Relaxed structures from a DFT study of an O vacancy near the interface of amorphous Hf0.5Zr0.5O2 on amorphous SiO2

They can include metastable forms and reference structures, such as a clean host or a free molecule. Learned potentials proposed many of the starting structures, and made any amorphous part.

A reaction's end (Hf20O149Si35Zr20), relaxed in r2SCAN:
224
Lattice="11 0 0 0 11 0 0 0 24.4819" pbc="T T T"
O 7.067 3.715 0.06
Hf 8.013 7.364 0.127
Si 8.005 2.385 0.179
Zr 3.283 10.764 0.264
O 0.749 8.689 0.47
O 1.186 3.296 0.57
O 7.036 1.277 0.933
Hf 4.298 7.589 0.938
O 9.315 2.807 1.08
Zr 10.604 4.675 1.167
O 6.217 7.988 1.203
O 1.566 0.266 1.306
Hf 10.784 10.297 1.278
O 9.048 8.746 1.371
O 8.675 5.894 1.519
Zr 7.285 10.122 1.48
O 3.978 0.88 1.903
O 3.4 9.264 1.934
O 9.079 0.175 1.998
Zr 2.232 2.138 2.101
O 0.624 5.935 2.327
O 4.213 3.354 2.509
O 3.414 6.706 2.523
Hf 5.683 1.951 2.739
O 0.239 1.627 3.024
O 7.396 3.015 2.994
O 0.221 9.109 2.969
O 5.862 10.815 2.951
Hf 9.282 1.934 3.121
O 9.812 4.164 3.236
Hf 7.867 4.994 3.223
Hf 1.666 7.658 3.319
O 7.545 9.117 3.287
Zr 9.347 8.252 3.409
O 1.707 3.611 3.457
Zr 3.726 10.475 3.561
Zr 3.927 5.02 3.694
O 5.937 5.47 3.656
O 2.569 1.048 3.975
O 8.224 0.62 4.373
Zr 0.362 5.033 4.401
O 8.343 6.643 4.359
O 10.933 7.147 4.497
O 2.733 8.797 4.581
O 5.365 1.716 4.678
O 2.184 6.027 4.683
Zr 6.729 10.094 4.882
Hf 1.146 2.04 5.033
O 10.014 2.396 5.232
O 9.241 9.094 5.321
O 4.729 10.174 5.262
O 3.889 3.903 5.4
O 7.632 4.406 5.458
O 6.18 8.163 5.505
O 0.319 0.205 5.654
Zr 6.52 6.2 5.74
O 4.47 6.312 5.66
O 1.27 3.913 5.892
Zr 9.24 0.388 6.105
O 10.171 5.341 6.119
Hf 4.162 8.385 6.22
Zr 9.819 7.352 6.325
Hf 4.481 2.221 6.408
O 2.458 1.659 6.663
Zr 9.051 3.662 6.654
Hf 2.768 5.185 6.67
O 7.329 10.676 6.735
O 8.034 6.748 7.144
O 8.424 1.844 7.235
O 0.515 8.055 7.197
Zr 0.928 10.108 7.185
O 2.867 9.741 7.376
O 4.911 0.58 7.594
O 3.179 7.037 7.556
O 5.946 2.916 7.668
O 9.879 10.31 7.768
O 3.457 3.713 8.014
O 5.124 8.742 7.976
O 0.037 3.04 8.138
O 1.276 5.507 8.112
O 5.818 5.757 8.209
Zr 6.803 1.001 8.302
Zr 1.87 2.253 8.594
O 8.791 4.223 8.619
O 0.986 0.419 8.703
Hf 1.675 7.414 8.884
Hf 4.064 10.363 9.021
Hf 7.779 6.033 9.057
O 9.794 6.505 9.303
Hf 5.121 4.012 9.351
Zr 10.846 4.62 9.361
Hf 4.893 7.376 9.429
O 3.384 1.309 9.599
O 6.122 10.445 9.643
O 8.459 1.138 9.736
O 3.181 8.531 9.72
O 0.429 8.922 9.685
Zr 10.152 10.789 9.76
O 6.921 7.6 9.91
O 3.79 5.793 10.033
O 5.985 2.219 10.15
O 6.882 4.633 10.312
O 1.443 3.539 10.433
O 1.085 6.256 10.578
Hf 8.01 2.922 10.673
O 9.062 9.295 10.741
O 9.889 3.659 11.038
Zr 10.391 7.668 10.975
O 10.943 0.926 11.114
Zr 7.053 9.382 11.088
O 4.004 3.661 11.169
O 4.025 10.616 11.296
O 5.068 8.302 11.405
Hf 4.217 1.686 11.517
Hf 2.605 5.1 11.56
Hf 0.34 2.574 12.046
O 8.923 6.616 11.96
Si 4.172 9.348 12.286
O 7.34 10.9 12.292
O 2.4 1.691 12.502
O 7.875 2.444 12.544
O 0.387 7.821 12.64
O 5.449 1.589 13.035
O 2.785 9.019 13.039
O 1.061 4.322 13.13
O 3.449 6.016 13.126
O 7.235 8.193 13.08
Si 7.014 1.214 13.17
Si 8.368 7.036 13.394
O 5.199 9.736 13.514
O 0.309 1.677 13.847
Si 1.81 1.086 13.956
O 7.674 5.859 14.249
Si 0.065 7.676 14.201
O 9.674 4.241 14.348
Si 6.169 8.688 14.257
Si 2.11 9.761 14.349
O 9.45 7.775 14.354
Si 0.266 4.657 14.546
Si 4.291 6.096 14.498
O 5.34 7.355 14.59
O 7.455 0.947 14.704
O 5.023 4.647 14.682
O 0.498 6.24 14.799
O 0.823 8.922 14.894
O 2.738 1.797 15.076
Si 8.392 4.774 15.223
O 7.093 9.407 15.378
O 3.181 9.672 15.565
O 7.205 3.806 15.797
Si 7.738 10.857 15.841
O 0.687 3.903 15.906
O 3.453 6.313 15.889
Si 5.583 3.899 16.016
O 4.935 2.433 16.289
O 9.31 10.911 16.276
Si 3.406 1.948 16.536
O 9.102 5.468 16.497
O 0.376 1.437 16.95
Si 3.394 10.008 17.121
O 7.015 0.25 17.227
Si 0.922 2.971 17.2
O 5.058 4.776 17.297
Si 4.175 6.148 17.339
O 3.192 0.585 17.371
O 2.53 3.009 17.396
Si 10.061 0.655 17.517
O 4.926 9.787 17.467
O 5.273 7.287 17.667
O 2.503 9.034 18.044
Si 8.941 5.712 18.077
Si 6.199 10.32 18.242
O 9.193 1.808 18.289
O 7.615 6.517 18.357
O 3.052 6.401 18.485
O 0.196 3.464 18.573
O 10.208 6.557 18.597
O 6.984 8.984 18.716
O 10.393 10.568 18.678
Si 6.432 7.466 18.773
O 8.746 4.323 18.861
Si 2.627 7.843 19.14
Si 9.717 3.083 19.151
O 5.897 0.197 19.556
O 1.21 7.66 19.83
Si 10.676 7.245 19.975
Si 9.874 10.209 20.177
O 5.935 7.053 20.263
O 3.683 8.331 20.287
O 9.854 8.602 20.322
O 8.384 10.763 20.461
Si 6.96 0.471 20.736
O 9.65 2.816 20.763
O 7.162 2.056 20.879
O 10.468 6.179 21.187
Si 4.724 7.518 21.233
O 10.875 10.913 21.249
Si 8.324 2.812 21.71
O 3.906 6.266 21.845
O 7.782 4.289 22.067
O 6.305 10.925 22.099
O 5.37 8.474 22.39
Si 0.41 0.331 22.708
O 0.981 1.868 22.711
Si 10.653 6.6 22.747
O 1.041 7.503 22.67
O 5.191 4.213 22.798
O 2.58 4.107 22.903
Si 3.866 5.128 23.013
O 1.711 10.277 23.024
O 8.52 2.037 23.142
Si 6.104 9.721 23.123
Si 6.694 4.622 23.232
O 9.416 7.471 23.25
Si 1.944 2.807 23.641
O 6.796 6.162 23.614
Si 1.59 8.674 23.604
O 10.768 5.367 23.806
O 10.414 0.02 23.912
O 7.484 9.342 23.891
O 3.168 8.608 23.985
O 3.069 1.809 24.257
O 3.925 5.904 24.426
O 5.246 10.28 24.401

A reaction's end (H2Hf20O149Si35Zr20), relaxed in HSE06:
226
Lattice="11 0 0 0 11 0 0 0 24.4819" pbc="T T T"
O 7.062 3.707 0.042
Hf 8.034 7.374 0.12
Si 8.014 2.391 0.167
Zr 3.312 10.777 0.251
O 0.763 8.711 0.459
O 1.194 3.293 0.555
O 7.055 1.282 0.927
Hf 4.324 7.605 0.916
O 9.32 2.824 1.064
Zr 10.619 4.679 1.146
O 6.24 8.009 1.191
O 1.602 0.263 1.295
Hf 10.809 10.316 1.273
O 9.052 8.752 1.374
O 8.709 5.889 1.502
Zr 7.304 10.127 1.477
O 3.991 0.902 1.892
O 3.456 9.292 1.902
O 9.087 0.176 1.974
Zr 2.232 2.127 2.086
O 0.656 5.91 2.307
O 4.225 3.384 2.52
O 3.442 6.718 2.499
Hf 5.688 1.967 2.723
O 0.234 9.102 2.948
O 5.879 10.829 2.933
O 0.238 1.581 2.993
O 7.409 3.026 2.982
Hf 9.294 1.931 3.098
O 9.835 4.162 3.216
Hf 7.903 4.993 3.207
Hf 1.679 7.646 3.295
O 7.571 9.151 3.288
O 1.667 3.563 3.439
Zr 9.366 8.279 3.407
Zr 3.744 10.484 3.532
O 5.978 5.503 3.638
Zr 3.989 5.055 3.687
O 2.575 1.041 3.948
O 8.361 6.667 4.332
O 8.249 0.621 4.361
Zr 0.397 5.019 4.363
O 10.953 7.133 4.456
O 2.763 8.796 4.529
O 2.215 6.016 4.646
O 5.374 1.718 4.658
Zr 6.735 10.122 4.861
Hf 1.159 2.035 5.011
O 10.029 2.396 5.211
O 4.74 10.175 5.223
O 9.294 9.084 5.312
O 3.911 3.917 5.371
O 7.657 4.434 5.433
O 6.204 8.192 5.487
O 4.516 6.319 5.63
O 0.327 0.214 5.655
Zr 6.564 6.244 5.694
O 1.29 3.916 5.861
Zr 9.253 0.409 6.094
O 10.195 5.331 6.061
Hf 4.174 8.392 6.187
Zr 9.851 7.335 6.279
Hf 4.494 2.234 6.388
O 2.475 1.674 6.644
Zr 9.068 3.677 6.611
Hf 2.783 5.181 6.641
O 7.355 10.697 6.701
O 8.073 6.747 7.112
O 8.433 1.868 7.203
O 0.511 8.066 7.171
Zr 0.927 10.113 7.174
O 2.865 9.736 7.346
O 3.184 7.038 7.505
O 4.935 0.587 7.564
O 5.962 2.915 7.648
O 9.899 10.352 7.756
O 5.128 8.743 7.944
O 3.479 3.715 7.988
O 0.087 3.046 8.136
O 1.29 5.518 8.082
O 5.845 5.766 8.206
Zr 6.819 1.009 8.274
Zr 1.897 2.248 8.57
O 8.847 4.248 8.561
O 1.017 0.417 8.684
Hf 1.695 7.423 8.846
Hf 7.813 6.032 9.029
Hf 4.082 10.364 8.983
Hf 5.155 4.016 9.322
Zr 10.881 4.625 9.339
O 9.824 6.5 9.307
Hf 4.923 7.382 9.403
O 3.409 1.311 9.572
O 6.146 10.445 9.594
O 8.477 1.129 9.696
O 3.208 8.527 9.687
O 0.446 8.926 9.656
Zr 10.181 10.796 9.741
O 6.947 7.606 9.874
O 3.828 5.799 10.015
O 6.015 2.219 10.118
O 6.934 4.616 10.269
O 1.473 3.557 10.418
O 1.117 6.267 10.542
Hf 8.046 2.904 10.648
O 9.093 9.304 10.711
O 9.918 3.658 11
Zr 10.42 7.674 10.95
Zr 7.082 9.385 11.03
O 10.958 0.956 11.067
O 4.032 3.663 11.132
O 4.051 10.623 11.267
O 5.106 8.328 11.373
Hf 4.248 1.691 11.484
Hf 2.639 5.111 11.526
O 8.946 6.638 11.922
Hf 0.378 2.585 12.021
O 7.302 10.897 12.233
Si 4.205 9.363 12.261
O 2.431 1.695 12.477
O 7.913 2.415 12.51
O 0.412 7.786 12.613
O 5.473 1.611 13.009
O 7.273 8.213 13.043
O 2.819 9.03 13.015
Si 7.027 1.205 13.134
O 1.059 4.321 13.127
O 3.473 6.002 13.11
H 9.598 10.242 13.256
Si 8.393 7.043 13.357
O 5.216 9.739 13.501
H 10.035 10.761 13.563
O 0.347 1.671 13.815
Si 1.847 1.085 13.928
O 7.69 5.862 14.194
Si 0.096 7.663 14.175
Si 6.199 8.689 14.218
O 9.481 7.752 14.326
Si 2.141 9.758 14.328
O 9.686 4.264 14.378
Si 0.282 4.66 14.548
Si 4.324 6.098 14.474
O 5.377 7.35 14.53
O 7.481 0.924 14.659
O 5.046 4.651 14.669
O 0.531 6.239 14.796
O 0.855 8.913 14.855
O 2.762 1.789 15.056
Si 8.393 4.814 15.215
O 7.113 9.396 15.349
O 3.19 9.673 15.563
O 7.223 3.829 15.782
Si 7.741 10.851 15.813
O 0.695 3.904 15.909
O 3.517 6.341 15.876
Si 5.602 3.903 16.001
O 4.952 2.439 16.262
O 9.297 10.907 16.292
Si 3.43 1.95 16.512
O 9.044 5.566 16.485
O 0.379 1.432 16.927
Si 3.397 10.01 17.119
O 6.965 0.252 17.163
Si 0.938 2.957 17.188
O 5.072 4.763 17.285
Si 4.25 6.168 17.318
O 3.235 0.59 17.351
O 2.545 2.996 17.374
Si 10.075 0.649 17.513
O 4.91 9.741 17.511
O 5.412 7.247 17.613
O 2.485 9.063 18.048
Si 8.984 5.728 18.079
Si 6.203 10.321 18.216
O 9.212 1.791 18.295
O 3.147 6.462 18.467
O 7.722 6.552 18.524
O 0.229 3.43 18.573
O 10.29 6.517 18.585
O 7.023 9.009 18.681
O 10.434 10.57 18.668
O 8.787 4.303 18.79
Si 6.491 7.488 18.781
Si 9.742 3.073 19.138
Si 2.659 7.872 19.135
O 5.937 0.207 19.529
O 1.259 7.623 19.83
Si 10.723 7.23 19.962
Si 9.914 10.202 20.162
O 5.929 7.109 20.25
O 3.688 8.376 20.296
O 9.909 8.595 20.287
O 8.423 10.75 20.443
Si 7 0.459 20.71
O 9.658 2.838 20.751
O 7.192 2.042 20.87
O 10.496 6.186 21.187
Si 4.725 7.546 21.229
O 10.902 10.908 21.243
Si 8.336 2.816 21.7
O 3.916 6.28 21.821
O 7.782 4.287 22.054
O 6.337 10.899 22.06
O 5.379 8.472 22.405
Si 0.442 0.341 22.695
O 1.015 1.876 22.688
Si 10.672 6.618 22.743
O 1.051 7.529 22.667
O 5.202 4.234 22.777
O 2.6 4.116 22.899
Si 3.879 5.146 22.992
O 1.74 10.293 23.017
O 8.534 2.049 23.134
Si 6.124 9.726 23.111
Si 6.702 4.625 23.221
O 9.429 7.479 23.238
Si 1.964 2.814 23.63
O 6.823 6.155 23.623
Si 1.606 8.696 23.597
O 10.791 5.392 23.807
O 10.454 0.042 23.906
O 7.496 9.352 23.891
O 3.179 8.629 23.983
O 3.079 1.817 24.258
O 3.942 5.928 24.398
O 5.26 10.31 24.366

A reaction's end (H2Hf20O149Si35Zr20), relaxed in HSE06:
226
Lattice="11 0 0 0 11 0 0 0 24.4819" pbc="T T T"
O 7.053 3.67 0.087
Hf 8.05 7.347 0.118
Si 8.022 2.358 0.177
Zr 3.299 10.75 0.232
O 0.734 8.68 0.418
O 1.206 3.262 0.556
O 7.062 1.232 0.914
Hf 4.343 7.606 0.902
O 9.339 2.789 1.055
Zr 10.642 4.667 1.134
O 6.268 8.002 1.228
O 1.602 0.231 1.287
Hf 10.814 10.275 1.26
O 8.744 5.8 1.411
O 9.056 8.706 1.394
Zr 7.321 10.081 1.483
O 3.997 0.859 1.865
O 3.426 9.246 1.906
O 9.113 0.151 1.987
Zr 2.25 2.104 2.075
O 0.658 5.91 2.317
O 4.241 3.337 2.467
O 3.469 6.698 2.48
Hf 5.71 1.923 2.659
O 7.436 2.964 2.948
O 0.273 9.073 2.94
O 5.893 10.799 2.902
O 0.287 1.589 2.996
Hf 9.338 1.906 3.101
Hf 7.911 4.934 3.11
O 9.858 4.144 3.204
Hf 1.731 7.631 3.296
O 7.638 9.192 3.334
O 1.731 3.573 3.426
O 5.982 5.474 3.54
Zr 9.415 8.278 3.455
Zr 3.751 10.455 3.525
Zr 3.99 5.001 3.634
O 2.617 1.036 3.938
O 8.351 6.644 4.189
O 8.315 0.613 4.394
Zr 0.42 5.019 4.362
O 10.997 7.125 4.512
O 2.79 8.783 4.541
O 5.447 1.683 4.616
O 2.263 6.003 4.629
Zr 6.752 10.182 4.856
Hf 1.206 2.044 5.008
O 10.082 2.391 5.198
O 4.758 10.187 5.207
O 3.973 3.918 5.339
O 7.662 4.426 5.337
O 9.384 9.03 5.378
Zr 6.63 6.299 5.523
O 6.249 8.243 5.452
O 4.597 6.323 5.647
O 0.401 0.207 5.663
O 1.343 3.929 5.851
Zr 9.342 0.375 6.119
O 10.207 5.312 6.056
Hf 4.233 8.398 6.213
Hf 4.563 2.219 6.329
Zr 9.941 7.316 6.376
Zr 9.038 3.665 6.543
O 2.552 1.691 6.608
Hf 2.84 5.205 6.631
O 7.438 10.646 6.717
O 8.049 6.706 7.066
Zr 1.042 10.068 7.149
O 8.514 1.831 7.209
O 0.583 8.046 7.269
O 2.988 9.812 7.253
O 5.023 0.599 7.534
O 3.183 7.068 7.5
O 6.086 2.882 7.559
O 10.009 10.329 7.784
O 3.565 3.733 7.943
O 5.181 8.73 7.971
O 0.131 2.986 8.102
O 1.331 5.496 8.091
Zr 6.911 0.938 8.257
O 5.752 5.784 8.392
Zr 1.939 2.246 8.524
O 8.891 4.28 8.453
O 1.178 0.343 8.681
Hf 7.81 6.04 9.017
Hf 1.792 7.335 9.021
Hf 4.104 10.427 8.965
Hf 5.303 3.932 9.176
Zr 10.878 4.617 9.264
O 9.785 6.517 9.289
O 3.508 1.384 9.545
Hf 4.904 7.446 9.473
O 3.21 8.699 9.637
O 6.15 10.446 9.626
O 8.547 1.038 9.704
O 0.487 8.83 9.797
Zr 10.29 10.682 9.772
O 6.94 7.583 9.945
O 6.107 2.17 10.081
O 3.426 6.169 10.083
O 7.062 4.531 10.207
O 1.512 3.536 10.33
Hf 8.128 2.817 10.645
O 0.95 6.141 10.619
O 9.11 9.264 10.747
O 9.963 3.614 10.917
O 4.192 3.832 10.902
O 0.08 0.894 11.048
Zr 10.403 7.587 11.041
Zr 7.102 9.38 11.064
Hf 4.386 1.815 11.405
O 5.076 8.445 11.401
O 4 10.757 11.372
Hf 2.621 5.043 11.525
Hf 0.455 2.586 11.916
O 8.911 6.603 12.018
Si 4.174 9.461 12.331
O 7.32 10.866 12.293
O 2.666 2.401 12.435
O 8.024 2.352 12.51
O 0.366 7.753 12.74
O 5.554 1.705 12.975
O 0.864 4.299 13.093
O 3.449 5.897 13.134
O 7.213 8.185 13.093
O 2.829 8.952 13.07
Si 7.076 1.204 13.157
Si 8.344 7.035 13.442
H 2.989 0.328 13.589
O 5.19 9.781 13.582
O 0.662 1.66 13.701
Si 2.256 1.563 13.823
H 1.026 10.491 13.974
O 7.674 5.839 14.289
Si 0.015 7.484 14.285
Si 6.149 8.69 14.266
O 9.527 4.027 14.432
O 9.419 7.783 14.401
Si 1.971 9.464 14.385
Si 0.113 4.465 14.541
Si 4.269 6.075 14.509
O 5.306 7.351 14.564
O 7.474 0.928 14.694
O 5.005 4.645 14.781
O 0.263 6.02 14.846
O 1.016 8.395 15.138
O 2.849 2.142 15.177
Si 8.341 4.743 15.284
O 7.091 9.393 15.387
O 3.014 9.874 15.553
Si 7.742 10.842 15.837
O 0.628 3.741 15.879
O 7.153 3.84 15.926
O 3.403 6.347 15.871
Si 5.55 3.962 16.152
O 9.31 10.91 16.282
O 4.95 2.509 16.542
O 9.091 5.449 16.523
Si 3.399 2.087 16.69
O 0.367 1.403 17.061
Si 3.325 10.118 17.105
O 7.02 0.264 17.211
Si 0.861 2.955 17.256
Si 4.087 6.234 17.339
O 3.132 0.682 17.415
O 4.989 4.883 17.377
O 4.879 9.9 17.363
O 2.453 3.085 17.544
Si 10.016 0.65 17.552
O 5.168 7.39 17.652
Si 8.862 5.733 18.083
O 2.497 9.134 18.069
Si 6.144 10.365 18.197
O 9.133 1.82 18.28
O 7.518 6.545 18.261
O 2.954 6.487 18.465
O 0.087 3.513 18.571
O 10.101 6.596 18.627
Si 6.36 7.505 18.726
O 6.902 9.022 18.687
O 10.303 10.554 18.709
O 8.645 4.353 18.885
Si 9.62 3.107 19.142
Si 2.565 7.923 19.142
O 5.851 0.231 19.523
O 1.125 7.765 19.786
Si 10.619 7.28 19.983
O 5.886 7.076 20.215
Si 9.805 10.21 20.211
O 3.618 8.336 20.321
O 9.773 8.607 20.379
O 8.323 10.777 20.487
Si 6.89 0.468 20.731
O 9.569 2.814 20.747
O 7.081 2.049 20.922
O 10.49 6.182 21.174
Si 4.691 7.505 21.215
O 10.826 10.915 21.259
Si 8.269 2.8 21.717
O 3.908 6.225 21.807
O 7.753 4.277 22.101
O 6.228 10.872 22.068
O 5.367 8.413 22.397
O 1.067 7.503 22.635
Si 0.409 0.331 22.696
O 0.992 1.861 22.684
Si 10.696 6.582 22.733
O 5.182 4.198 22.835
O 2.587 4.092 22.897
Si 3.861 5.122 23.003
O 1.71 10.276 22.992
O 8.505 2.019 23.135
Si 6.101 9.675 23.11
O 9.447 7.426 23.248
Si 6.678 4.601 23.276
Si 1.956 2.786 23.621
Si 1.595 8.678 23.569
O 6.786 6.132 23.679
O 10.848 5.355 23.786
O 10.436 0.036 23.918
O 7.493 9.316 23.866
O 3.164 8.624 23.972
O 3.075 1.779 24.228
O 3.913 5.933 24.392
O 5.247 10.217 24.393

A reaction's end (Hf20O149Si35Zr20), relaxed in HSE06:
224
Lattice="11 0 0 0 11 0 0 0 24.4819" pbc="T T T"
O 7.041 3.7 0.061
Hf 8.011 7.367 0.141
Si 7.992 2.385 0.186
Zr 3.289 10.771 0.271
O 0.742 8.704 0.479
O 1.172 3.287 0.576
O 7.034 1.276 0.947
Hf 4.301 7.598 0.937
O 9.298 2.817 1.084
Zr 10.597 4.673 1.166
O 6.218 8.003 1.211
O 1.578 0.257 1.315
Hf 10.786 10.309 1.292
O 9.03 8.745 1.395
O 8.686 5.882 1.522
Zr 7.283 10.121 1.497
O 3.968 0.896 1.913
O 3.435 9.286 1.922
O 9.066 0.169 1.995
Zr 2.209 2.12 2.107
O 0.634 5.902 2.327
O 4.202 3.378 2.541
O 3.419 6.711 2.519
Hf 5.665 1.961 2.744
O 0.216 1.575 3.015
O 7.386 3.019 3.002
O 0.212 9.095 2.968
O 5.856 10.824 2.953
Hf 9.271 1.924 3.118
O 9.812 4.155 3.236
Hf 7.881 4.986 3.226
Hf 1.656 7.638 3.317
O 7.548 9.145 3.308
Zr 9.343 8.273 3.428
O 1.645 3.557 3.46
Zr 3.721 10.477 3.553
Zr 3.966 5.049 3.707
O 5.955 5.496 3.658
O 2.552 1.034 3.97
O 8.227 0.615 4.381
Zr 0.374 5.012 4.384
O 8.338 6.661 4.351
O 10.929 7.126 4.476
O 2.743 8.789 4.549
O 5.352 1.712 4.679
O 2.192 6.009 4.667
Zr 6.712 10.117 4.881
Hf 1.136 2.028 5.033
O 10.006 2.39 5.232
O 4.716 10.17 5.245
O 9.271 9.077 5.333
O 3.89 3.911 5.393
O 7.634 4.428 5.452
O 6.181 8.187 5.508
O 4.493 6.315 5.65
O 0.306 0.207 5.683
Zr 6.541 6.239 5.711
O 1.269 3.909 5.882
Zr 9.23 0.402 6.115
O 10.172 5.324 6.083
Hf 4.151 8.387 6.209
Zr 9.829 7.328 6.3
Hf 4.472 2.228 6.409
Zr 9.044 3.671 6.632
O 2.453 1.668 6.666
Hf 2.76 5.175 6.661
O 7.331 10.691 6.722
O 8.049 6.74 7.131
O 8.409 1.861 7.223
O 0.489 8.058 7.19
Zr 0.901 10.107 7.204
O 2.84 9.732 7.369
O 3.162 7.032 7.525
O 4.913 0.58 7.587
O 5.939 2.909 7.668
O 9.873 10.344 7.777
O 3.457 3.709 8.009
O 5.106 8.739 7.968
O 1.269 5.509 8.105
O 0.063 3.04 8.155
O 5.821 5.761 8.228
Zr 6.796 1.003 8.295
Zr 1.874 2.244 8.59
O 8.821 4.24 8.583
O 0.988 0.416 8.711
Hf 1.673 7.415 8.867
Hf 7.788 6.028 9.048
Hf 4.059 10.357 9.005
Hf 5.13 4.011 9.344
O 9.8 6.492 9.324
Zr 10.857 4.617 9.361
Hf 4.901 7.375 9.427
O 3.386 1.307 9.593
O 6.123 10.442 9.625
O 8.453 1.126 9.715
O 3.184 8.52 9.708
O 0.423 8.919 9.67
Zr 10.151 10.793 9.763
O 6.926 7.601 9.898
O 3.803 5.792 10.037
O 5.992 2.215 10.138
O 6.908 4.614 10.291
O 1.448 3.545 10.439
O 1.092 6.259 10.565
Hf 8.022 2.903 10.666
O 9.07 9.295 10.727
O 9.896 3.65 11.019
Zr 10.395 7.67 10.965
O 10.92 0.933 11.109
Zr 7.061 9.38 11.059
O 4.01 3.657 11.155
O 4.02 10.616 11.285
O 5.081 8.321 11.392
Hf 4.223 1.684 11.505
Hf 2.613 5.101 11.547
O 8.929 6.633 11.947
Hf 0.349 2.571 12.046
Si 4.179 9.356 12.278
O 7.329 10.885 12.265
O 2.404 1.689 12.498
O 7.892 2.417 12.529
O 0.386 7.804 12.627
O 5.463 1.584 13.016
O 2.798 9.022 13.039
O 1.032 4.313 13.145
O 3.444 5.996 13.13
O 7.242 8.204 13.059
Si 7.021 1.196 13.151
Si 8.371 7.046 13.378
O 5.198 9.739 13.51
O 0.316 1.657 13.836
Si 1.816 1.077 13.948
O 7.672 5.868 14.222
Si 0.066 7.673 14.188
Si 6.173 8.685 14.234
O 9.453 7.778 14.338
Si 2.118 9.757 14.348
O 9.659 4.258 14.396
Si 4.296 6.096 14.493
O 5.345 7.351 14.549
Si 0.254 4.66 14.564
O 7.473 0.921 14.678
O 5.022 4.65 14.687
O 0.494 6.243 14.802
O 0.823 8.922 14.871
O 2.734 1.786 15.074
Si 8.37 4.811 15.236
O 7.088 9.393 15.364
O 3.165 9.666 15.584
O 7.197 3.828 15.801
Si 7.722 10.844 15.831
O 0.672 3.909 15.926
O 3.489 6.336 15.896
Si 5.577 3.901 16.019
O 4.927 2.437 16.276
O 9.28 10.894 16.307
Si 3.404 1.947 16.528
O 9.026 5.559 16.506
O 0.356 1.431 16.94
Si 3.374 10.007 17.138
O 6.947 0.246 17.181
Si 0.914 2.956 17.203
O 5.046 4.759 17.303
Si 4.224 6.164 17.337
O 3.211 0.587 17.368
O 2.52 2.994 17.39
Si 10.055 0.643 17.526
O 4.888 9.739 17.528
O 5.385 7.243 17.631
Si 8.96 5.721 18.101
O 2.464 9.061 18.07
Si 6.182 10.317 18.233
O 9.189 1.784 18.308
O 3.122 6.458 18.487
O 7.696 6.545 18.54
O 0.203 3.427 18.589
O 10.265 6.512 18.607
O 7.001 9.003 18.699
O 10.416 10.568 18.686
O 8.761 4.296 18.811
Si 6.466 7.482 18.799
Si 9.717 3.065 19.154
Si 2.635 7.868 19.156
O 5.916 0.203 19.546
O 1.235 7.619 19.849
Si 10.699 7.226 19.983
Si 9.893 10.199 20.179
O 5.906 7.105 20.269
O 3.664 8.37 20.318
O 9.886 8.592 20.305
O 8.402 10.748 20.458
Si 6.978 0.453 20.728
O 9.635 2.829 20.767
O 7.168 2.036 20.89
O 10.472 6.183 21.208
Si 4.702 7.54 21.249
O 10.88 10.903 21.262
Si 8.315 2.809 21.719
O 3.894 6.273 21.841
O 7.761 4.28 22.073
O 6.318 10.89 22.077
O 5.357 8.464 22.425
Si 0.42 0.335 22.715
O 0.993 1.869 22.709
O 1.03 7.523 22.687
O 5.181 4.227 22.796
Si 10.65 6.613 22.764
O 2.579 4.109 22.92
Si 3.858 5.139 23.012
O 1.718 10.287 23.037
Si 6.103 9.72 23.131
O 8.514 2.043 23.153
Si 6.681 4.618 23.24
O 9.408 7.475 23.26
O 6.803 6.149 23.642
Si 1.584 8.689 23.617
Si 1.942 2.808 23.651
O 10.769 5.386 23.827
O 10.432 0.034 23.925
O 7.473 9.346 23.912
O 3.157 8.623 24.004
O 3.057 1.81 24.278
O 3.922 5.921 24.417
O 5.237 10.306 24.384
